Computed values

According to PET-OMAD-S (machine-learned potential), K substituting for La (15-fold site) in La3Cu (Pnma) (1 in 24) has a ΔE_sub of 1.64 eV.